Simulation summary

Calculations on Ir(acac)3 adsorbed on Ir(111) precovered with 3.7 CO per nm² (1.61 nm² cell, acac: acetylacetonate) with rev-vdW-DF2 (remark: this method missed its lab check on clean surfaces) yield a ΔE_ads (negative for stable adsorption) of -1.60 eV and a ΔE_ads relative to the clean surface (positive = weaker adsorption) of 0.62 eV. With r2SCAN+rVV10, we obtain for Hf(MeCp)2Me(OMe) adsorbed on bare β-Mo2N(001) (adsorbed as the whole molecule, 0.69 per square nanometre) (remark: this method missed its lab check; partly dissociated, with a bond stretched by over 18%; the surface is metastable, as it has a lower form) a binding energy to the surface (negative if bound) of -3.04 eV.